Simulation summary

BaCa2Br6 (space group P-31m), +2.4% uniaxial strain along [0001] | TASK | calculated E_g: 6.9 eV
Cr2 Fe1 S4 (space group C2/m, monoclinic), at 3 gigapascals | HSE06 hybrid DFT | density of states N(E) averaged over approximately E_F ± 0.2 eV: 0.203 states/eV per atom
Cu1 Rh2 Y2 (space group Immm, orthorhombic) | PBEsol+SOC | calculated E_g: 0.0 eV
cubic BAs, biaxial ε_∥ = -1%, (110) plane | DFT (PBEsol) | lowest ω_opt(Γ) (< 0 if imaginary): 697.2 cm⁻¹ | lattice thermal conductivity at 300 K, averaged over x, y and z: 1234 W/(m·K) | orientation-averaged phonon thermal conductivity at 300 K for isotopically pure material: 1418 W/(m·K) [expt.: unstrained BAs (zincblende, F-43m): thermal conductivity 1260 W/(m K) (single crystal, 298 K, isotopically pure 10B, highest of many spots, time-domain thermoreflectance)]
Hf1 Mg1 O6 Y2 (space group R3, rhombohedral) | DFT (PBEsol) (remark: doubtful: two programs disagree under PBEsol) | hole eff. mass (directional harmonic avg.): 1.454 m0
Al1 As1 Ga2 In2 P4 (space group Cm, monoclinic) | r2SCAN meta-GGA | static relative permittivity: 12
Br1 Cs2 I1 K2 O1 (space group I4mm, tetragonal) | MACE-MPA-0 (machine-learned potential) | G_Hill: 4.28 GPa | Hill-averaged Young's modulus: 11.38 GPa | elastic constant C11: 24.73 GPa | elastic constant C12: 9.07 GPa | elastic constant C13: 4.12 GPa | elastic constant C33: 18.76 GPa
Au1 Ba1 Ga1 Zn2 (space group Imm2, orthorhombic) | vdW-DF3-opt1 | density of states N(E) averaged over approximately E_F ± 0.2 eV: 0.543 states/eV per atom